HSEsol gives Ag2CdGeTe4 in I-42m a theoretical band gap of 0.43 eV. r2SCAN+D3(BJ)-ATM predicts that K3Rb2AuO2Te in P-4m2 has a cell volume per atom of 30.9 Å³/atom. Experiment gives unstrained ZnSiP2 (I-42d) an electron mass of 0.11 m_e (300 K, Hall effect). DFT (PBEsol) predicts that chalcopyrite ZnSiP2 in I-42d (ε_biax = -0.8% in the (110) plane) has a conduction-band effective mass of 0.34 m_e. PET-MAD-S 1.6 (machine-learned potential) predicts that Mg2AgH5 in Cmcm has a lowest zone-center optical phonon frequency (negative if imaginary) of -341.3 cm^-1. MACE-MPA-0+D3(BJ) (machine-learned potential) gives Ag4CuAuNb2Te8 in I-4m2 (at 4.5 GPa) a cell volume per atom of 25.8 Å³/atom. hybrid DFT (HSE06) gives RbKHfCl6 in I-4 (remark: doubtful) a reciprocal of the direction-averaged inverse hole effective mass of 2.495 m_e. DFT (LDA) predicts that ThMn2Si2 in I4/mmm (spins parallel) has a net magnetic moment μ of 0.61 μB/atom. r2SCAN+D3(BJ) gives C2H6Cl2SO in P2_1 a cell volume per atom of 12.7 Å³/atom.